* amorphous SiO2 with 4.1 OH per nm², carrying the product of O-H* + Mo(cht)(CO)3 → O-Mo(CO)3(cht·H)*, reaction Mo(CO)3(cht·H)* + H2 → MoH(CO)3(cht·H)* + H* (with that H on an atom that held the fragment), simulation cell cross-section 1.45 nm²: HSE06-D3(BJ)//r2SCAN+rVV10 (remark: not checked against measurements; a lower path may exist; one patch of a glass that a learned potential made; the reference surface relaxed to a lower form; the slab has a lower form) transition-state energy referenced to the reactants at infinite separation 1.19 eV
* clean Ru(0001) surface, reaction [C7H5O]* + Hf(NMe2)4 → NMe2* + [C7H5O]Hf(NMe2)3* (Hf(NMe2)4 = tetrakis(dimethylamido)hafnium) at a full inhibitor layer of benzaldehyde (bound by benzaldehyde → C7H5O* + ½ H2; 2.5 per nm²), less one molecule per cell,, simulation cell cross-section 1.57 nm²: optB88-vdW//r2SCAN+rVV10 (remark: not checked against measurements; from a constrained structure, not a true saddle; the true top may be higher) transition-state energy referenced to the reactants at infinite separation -0.95 eV